Calculated properties

TASK predicts that model 2 of the a-SiO2/a-InGaZnO4 interface with a nearby O vacancy and added S (1.7 Å into the amorphous SiO2 from interface 1) (remark: one site in one model; a metastable level in HSE06; the same calculation in HSE06 missed its lab check) has a transition level above valence band of amorphous InGaZnO4 (+2/+1) of 1.16 eV.